Computed values

## TiPtSi in P63mc, no. 186
LAK results
density of states within about 0.2 eV of the Fermi level: 0.312 states/eV per atom

## LaCu2Ni3 in P6/mmm
HSE06 results
density of states within about 0.2 eV of the Fermi level: 0.333 states/eV per atom

## Nb3Cu2 in I4/mmm, at 4 GPa
r2SCAN results
density of states within about 0.2 eV of the Fermi level: 0.577 states/eV per atom

## IrCo2Si3 in P4/mmm, no. 123
r2SCAN results
density of states within about 0.2 eV of the Fermi level: 0.629 states/eV per atom